compound  space group  system  theory  result
orthorhombic TiV2NbO8  No. 47  -  GGA-PBE  DOS near E_F (about ±0.4 eV) 0.491 states/eV per atom; spin polarization near the Fermi level 78.08 %; maximum local spin moment 1.302 Bohr magnetons
tetragonal Mo3P  No. 121  -  SCAN  DOS near E_F (about ±0.4 eV) 0.641 states/eV per atom
rhombohedral Ti3Mo3Co7  No. 160  -0.75% isotropic strain within the (11-20) plane  DFT-LDA  DOS near E_F (about ±0.4 eV) 1.364 states/eV per atom
trigonal TiTa3Co8  No. 156  -  rSCAN  DOS near E_F (about ±0.4 eV) 1.315 states/eV per atom